First-principles data

r2SCAN+rVV10 gives GdCuSnTe3 in Cmcm a convex hull distance ΔE_hull of 47 meV atom⁻¹, a cohesive energy per atom of 3.99 eV/atom, a D_calc of 7.02 g/cc and an E_form (SOC) of -0.742 eV/atom.

DFT-HSE06 gives Fe2O(CO3)2 in C2/c a calculated bandgap energy of 4.03 eV.

DFT-r2SCAN predicts that DyNiIn in P-62m has a bare Drude plasma energy of 3.74 eV, a minimum unscreened plasma energy over polarizations of 3.04 eV, a lowest volume plasmon energy Ep of 13.91 eV, a percentage of solar radiation absorbed by an opaque slab of 44 %, a daylight transmittance of a 10 nm film of 22 % and a spectral extent of optical hyperbolicity of 0.00 eV.

r2SCAN+U predicts that Mg2FeWO6 in P1 has a mean atoms-in-molecules (AIM) charge on Mg of 1.76 e, a mean atoms-in-molecules (AIM) charge on Fe of 1.50 e, a mean atoms-in-molecules (AIM) charge on W of 3.19 e and a mean atoms-in-molecules (AIM) charge on O of -1.37 e.

DFT-r2SCAN gives Sc2Zr2Co2In5 in P2/m a bulk modulus B0 of 86 GPa.

DFT-r2SCAN predicts that Ba4Pd2Pt in I-42d has a mean atoms-in-molecules (AIM) charge on Ba of 1.13 e, a mean atoms-in-molecules (AIM) charge on Pd of -1.45 e and a mean atoms-in-molecules (AIM) charge on Pt of -1.64 e.

DFT-r2SCAN gives SrZr2N3 in Immm a single-crystal elastic constant C44 of 108 GPa, a single-crystal elastic constant C55 of 31.2 GPa and a single-crystal elastic constant C66 of 110 GPa.

DFT-r2SCAN gives Sm2(CN2)3 in C2/m a single-crystal elastic constant C11 of 144 GPa, a single-crystal elastic constant C12 of 57.2 GPa, a single-crystal elastic constant C13 of 76.0 GPa, a single-crystal elastic constant C22 of 129 GPa, a single-crystal elastic constant C23 of 72.5 GPa and a single-crystal elastic constant C33 of 360 GPa.

DFT-r2SCAN predicts that Ag6Au5Sn in Immm has a worst-axis ρ0λ of 15.0 ×10⁻¹⁶ Ω m².

r2SCAN+rVV10 predicts that RbCuPu2Se4 in Cmcm has a DOS effective mass md* of the conduction band of 5.9 m_e, a conduction-band effective DOS at 300 K of 3.6e+20 cm^-3, a ΔE to next CB (same spin) of 0.00 eV, an effective mass of holes of 1.8 m_e, a mh* (DOS) of 2.2 m_e and an effective density of states in the valence band at 300 K of 8.2e+19 cm^-3.

r2SCAN+rVV10 predicts that SrRhBi2 in P4/nmm has a calculated band gap in the presence of spin-orbit coupling of 0.00 eV.

DFT-HSE06 gives lithium aluminum molybdate in P-1 a calculated bandgap energy of 5.15 eV.